First-principles data

PBEsol ΔSCF on r2SCAN+rVV10 geometries gives a Cl atom (in Cl2Si; bonded to Si; one of 2 alike) of reacted SiCl2 (turned into Cl3Si (with Cl from the slab, on Si)) on Si(100)-(2×1), with one Cl on each dimer atom (coverage 0.85 per nm²) (remark: not checked against measurements; other products may be lower) a core-level Cl 2p3/2 binding-energy shift (relative to Cl bonded to Si in gaseous SiCl2) of -1.17 eV.
HSE06 on r2SCAN geometries predicts that a Ga atom (bonded to 4 O; 3.57 Å from the defect) at an O vacancy holding one H (charge -1; as H on metal; the missing O was bonded to 3 Ga; nearest metals Ga at 1.5 Å, Ga at 1.7 Å, Ga at 2.1 Å, Zn at 3.6 Å and Ga at 3.6 Å) in amorphous Ga-Zn-O with Ga:Zn = 2:1 (remark: such values missed their lab check; a learned potential made the glass; metals trap two of the electrons) has a quadrupole coupling C_Q of ⁷¹Ga of -18.8 MHz.
r2SCAN+rVV10 predicts that an N dangling bond (backed by two Si) near the interface of Si3N4 on the polar faces of GaN (2.7 Å into the amorphous Si3N4 from interface 1, the Ga face, (0001), of GaN against Si3N4, total charge 0, reaction: N-H + H′2 → N-H′ + HH′) (remark: one path at one site in one model; only one step of a longer route, starting from an intermediate; not checked against measurements) has an energy of the initial state relative to the neutral passivated site alone and H2 in the gas of 0.70 eV.
HSE06-D3//r2SCAN+rVV10 predicts that pyridine adsorbed on fluorinated α-Al2O3(1-102), with 8.2 terminal F and 8.2 bridging F per nm² (coverage 0.82 per nm², intact) (remark: not checked against measurements; the surface is metastable, as it has a lower form; a bond of the surface opens) has an adsorption energy (negative if bound) of -2.53 eV.
r2SCAN + Landauer transport gives Zn solute at the bcc Mo Σ7 (321)[-111] STGB (substituting for Mo, 1.08 solute atoms per nm²) (remark: this method missed its lab check on pure metals' clean boundaries; may not be converged) a specific resistance added to the clean boundary's of 0.096 fΩ m², a specific resistance of 0.862 fΩ m², a mean electron reflection probability of 50.7 % and a Landauer conductance per area of 0.5878 ×10¹⁵ S/m².
r2SCAN+rVV10 predicts that the reaction Si-O + NH3 → Si-NH2 + H-O of one molecule with one Si-O bond in amorphous phase of ZrSiO<sub>4</sub> (at one 1.68 Å bond picked as typical, with the attacked Si bonded to 4 O, and the leaving O to 2 Si and 1 Zr at angles of 87° and 123° to the bond) (remark: barely checked against measurements; a learned potential made the glass; other bonds change too; probably about 0.2 eV too low, to judge by coupled cluster on molecules; the search is unsure in glasses with a metal; the highest of 3 saddles; a higher saddle may lie on the way) has a transition-state energy (relative to the free gas and the empty glass) of 2.21 eV.
LC-ωPBE-D3(BJ)/SMD//B3LYP-D4 predicts that F⁻ attack on a Hf(OH)<sub>3</sub>-OHf(OH)<sub>3</sub> cluster representing HfO<sub>2</sub> with Hf–O bond rupture in aqueous medium (6 further explicit waters, etchant at 1 mol/L, an alternative to the lowest path found, a path on which the metal first binds the new group) (remark: this method missed its lab check; the metal has fewer neighbors than in many solids, so may react far more easily than its film; the metal may hold too few waters; ωB97M-V's barriers on metals are below measured ones; forms with a further bridge, which can be much lower, were left out) has a Gibbs energy barrier at 25 °C (largest rise from the reactants or any minimum reached first) of 66.2 kJ/mol.
rev-vdW-DF2 predicts that the reaction Ru(CH2CHCHCH2)(PhEt)* → Ru(CH2CHCHCH)(PhEt)* + H* on Ru(0001) precovered with 5.0 O per nm² (1.59 nm² cell, PhEt: ethylbenzene) has a C-H distance in the transition state (breaking bond) of 1.59 Å, a magnitude of the transition state's imaginary frequency (rigid slab) of 828 cm-1, a net Bader charge on the adsorbate in the transition state of -0.27 e and a zero-point correction to the forward barrier of -0.11 eV.
LAK on r2SCAN geometries gives an O atom (neighbours Ga at 1.80 Å (which has 4 O), Ga at 1.90 Å (4 O), In at 2.20 Å (5 O); 2.41 Å from the defect) at interstitial H (charge -1; as H on metal; nearest metals Ga at 1.7 Å, In at 1.9 Å, In at 2.4 Å, Ga at 2.9 Å and Ga at 3.4 Å) in amorphous In-Ga-O with In:Ga = 1:2 (remark: such values missed their lab check; a learned potential made the glass; usually not the lowest form at this charge) a quadrupole coupling C_Q of ¹⁷O of 3.11 MHz and a field-gradient asymmetry η of 0.77.
HSE06 on r2SCAN geometries gives an O atom (bonded to 2 Ga and 1 Zn; 1.99 Å from the defect) at interstitial H (charge -1; as a hydroxyl; nearest metals Zn at 2.3 Å, Zn at 2.4 Å, Ga at 2.5 Å, Ga at 2.6 Å and Zn at 2.7 Å) in amorphous In-Ga-Zn oxide (In:Ga:Zn = 2:3:1) (remark: such values missed their lab check; a learned potential made the glass; metals trap two of the electrons, and in HSE06 such forms are almost never as stable as charge +1) a quadrupole coupling C_Q of ¹⁷O of 5.79 MHz.
HSE06 gives Ca on Ga's site next to interstitial Ga in β-Ga2O3 (C2/m) (charge +1, spin 1/2, on the Ga site with 6 O at a mean 2.00 Å, about C1 symmetry, nucleus: O with 3 Ga at 1.84 to 1.94 Å, 2.91 Å from the atom with the most spin) (remark: this charge is never the stable one) a principal ¹⁷O hyperfine value (smallest in size) of -76.0 MHz, a principal ¹⁷O hyperfine value (middle in size) of -76.1 MHz, a principal ¹⁷O hyperfine value (largest in size) of -117 MHz and a core-polarization part of the isotropic ¹⁷O hyperfine coupling of 9.87 MHz.
HSE06 on r2SCAN geometries predicts that an In atom (bonded to 6 O at 2.13 to 2.25 Å) in amorphous phase of In-Ga-Zn-O with 2:1:2 cation stoichiometry (defect-free, quenched sample 7) (remark: such values missed their lab check, which had only other elements; a learned potential made the glass) has a quadrupole coupling C_Q of ¹¹⁵In of 156 MHz.
r2SCAN+rVV10 gives the band of the bend of OH bonded to Si (mixed with the Si-O stretch of OH bonded to Si; motion of the slab's own bonds; the 3rd highest in wavenumber of 3 such; 2 modes per cell) at the reacting site before the step Zr-O-H* + HfCl4 → Zr-O-HfCl3* + HCl (earlier: ZrCl4 binds at O-H and loses Cl as HCl, then H2O replaces the grafted group's Cl with OH, releasing HCl (three times)) on α-cristobalite SiO2(101) with 4.9 single silanols per nm² (1.6 nm² cell) (remark: not checked against measurements) an infrared intensity (per cell, field normal to the surface) of 66 km/mol.
r2SCAN gives an O vacancy near the interface of SiO2 on relaxed Si0.25Ge0.75(001) (1.4 Å into the amorphous SiO2 from interface 1, total charge 0, reaction: Si-Si + H2 → Si-H + H-Si) (remark: one path at one site in one model; not checked against measurements) an energy of the transition state relative to the neutral site alone and H2 in the gas of 2.58 eV.
PBEsol with a finer k-mesh on r2SCAN+rVV10 geometries gives an MFM capacitor at V = 0 (film: Pca21 Hf<sub>0.5</sub>Zr<sub>0.5</sub>O<sub>2</sub> (001), both electrodes: TiN (111) with Ti termination) (8 cation planes thick, ordered alloy, at -1% biaxial strain, rock-salt TiN strained to fit the film, abrupt single-domain model, polarization counted from cubic fluorite) (remark: the same calculation in r2SCAN+rVV10 missed its lab check; includes any change in the interface's bonding) a change in the electron barrier on polarization switching (pointing away from the electrode minus toward it) of -0.05 eV.
r2SCAN+rVV10 gives a (110) superlattice of perovskite SrTiO3 and CaTiO3 (1 and 3 cation planes in turn, stress-free) (remark: not checked against measurements) an energy relative to 0.25 perovskite SrTiO3 + 0.75 perovskite CaTiO3 of 48.9 meV per formula unit.